DFT results

* dimer-reconstructed (100) face of Si₀.₅Ge₀.₅ with OH bound to each dimer's silicon atom and H to its germanium partner, alternating sides along the row, etch step (*Ge)2(*GeH)Si(OH) + HCl(g) → (*Ge)2(*GeH)SiCl + H2O(g) (HCl replacing OH), at the Si that starts bonded to O at 1.66, Ge at 2.39, Ge at 2.39 and Ge at 2.46 Å, whose 1.66 Å bond breaks, 1.22 nm² cell: HSE06-D3(BJ)//r2SCAN+rVV10 with a CCSD(T) cluster correction (remark: not checked against measurements; one random arrangement of the alloy) initial-state adsorption energy E_ad (negative for binding) -0.39 eV, overall reaction energy (isolated reactants to isolated products) -0.21 eV, energy change on forming the adsorbed products from the separated reactants -0.59 eV, energy required to desorb the volatile reaction product 0.38 eV
* cristobalite-like GeSe₂ (I4̄2d, tetragonal), arsenic dopant on a germanium site: DFT-HSE06 (remark: a charge may not be stable; this method missed its lab check on levels) photoluminescence linewidth at 300 K for recombination of a valence-band hole with the defect in charge state -1 0.37 eV
* wurtzite GaN doped with 25% Y on the cation sites, stress-free, one quasi-random Ga36Y12N48 cell, uniform polarization reversal through the layered hexagonal structure: DFT (LDA) spontaneous polarization P_s (half the switched charge along c) 115.0 μC cm⁻²
* gas-phase dissociative electron attachment e⁻ + SiH3Me → SiH2Me + H⁻: CCSD(T)//ωB97X-D3(BJ) (remark: not checked against measurements) thermochemical threshold at 0 K 3.21 eV
* MgO, carbon dopant on an oxygen site: DD-RSH-CAM (remark: a further charge may be stable) lower end of the stable charge-state range -2 e
* reaction step from MoF₅* and SiH₃* to MoF₄* and SiH₃F* on the Mo(110) facet: harmonic transition-state theory on r2SCAN+rVV10//rev-vdW-DF2 (remark: the same calculation in rev-vdW-DF2 missed its lab check on barriers; the path may rise further; only an estimate, as no saddle converged) log10 of the forward rate coefficient in s⁻¹ per surface site at 200 °C, for unit coverages of the reactants 6.6, log10 of the forward rate coefficient in s⁻¹ per surface site at 300 °C, for unit coverages of the reactants 7.5, log10 of the forward rate coefficient in s⁻¹ per surface site at 400 °C, for unit coverages of the reactants 8.0, log₁₀(k_−1/s⁻¹), reverse step, per site with θ = 1 for each reacting adsorbate, T = 300 °C 1.2
* 4H-SiC, arsenic dopant on a carbon site, on the 2b site with 4 Si neighbours at a mean 1.88 Å, in the growth that favours it most, with chemical potentials relative to the elements of -0.09 eV for As and -0.43 eV for C: r2SCAN with HSE06 band edges (remark: not converged with the cell's size; not checked against measurements) E_f(q = +1, E_F = E_VBM) 1.25 eV, energy of defect formation with the Fermi level at the gap centre 2.82 eV
* H₂O/H(1 ML, fcc)/Co(0001), coverage 1.19 per nm², intact: rev-vdW-DF2 (remark: not checked against measurements) adsorption energy, negative when adsorption is favourable -0.12 eV